Task: estimate the DFT-PBEsol result for ZnAl$_2$Se$_4$ (zinc aluminum selenide) in I$\bar{4}$2m, No. 121 (-1% biaxial strain parallel to (110)).
Answer: energy difference ΔE with respect to the unstrained lattice 1.544 meV atom⁻¹ and avg. in-plane stress (+ = tension) -1.076 GPa

Task: estimate the DFT (LDA) result for rhombohedral indium(II) selenide ([1$\bar{1}$00] axis strained uniaxially by -3%).
Answer: energy difference ΔE with respect to the unstrained lattice 4.701 meV atom⁻¹ and stress along the uniaxial loading direction (positive for tension) -1.773 GPa

Q: What does EAM (force field) give for Au$_3$Pt in C2/m, No. 12 (+1.2% biaxial strain parallel to (001))?
A: The energy difference ΔE with respect to the unstrained lattice is 1.762 meV atom⁻¹ and the avg. in-plane stress (+ = tension) is 1.296 GPa.

Task: estimate the LAK result for Al$_5$PSb$_4$ in I$\bar{4}$, No. 82 (-2.4% biaxial strain parallel to (001)).
Answer: energy difference ΔE with respect to the unstrained lattice 10.63 meV atom⁻¹ and avg. in-plane stress (+ = tension) -2.570 GPa